We ran LAK on r2SCAN geometries on an O atom (bonded to 3 In and 1 Ga; 2.97 Å from the defect) at interstitial H (charge -1; as a hydroxyl; nearest metals Ga at 2.4 Å, Ga at 2.5 Å, In at 2.7 Å, Ga at 2.8 Å and In at 3.0 Å) in amorphous oxide of In and Ga in the atomic ratio 3:1 (remark: such values missed their lab check; a learned potential made the glass; it may ionize in a larger cell; metals trap two of the electrons, and in HSE06 such forms are almost never as stable as charge +1; includes a lasting rearrangement of the glass) and found that its ¹⁷O quadrupolar coupling constant C_Q is -2.59 MHz.
We ran harmonic transition-state theory on rev-vdW-DF2 on the reaction CCHCH(C)O* → CCHO* + CHC* on Ir(211) (remark: this method missed its lab check on barriers) and found that its log10 k_fwd (s⁻¹) at 200 °C is 7.7, its log10 k_fwd (s⁻¹) at 300 °C is 8.8, its log10 k_fwd (s⁻¹) at 400 °C is 9.6 and its log10 of the reverse rate coefficient in s⁻¹ per surface site at 300 °C, for unit coverages of the reacting species is -1.5.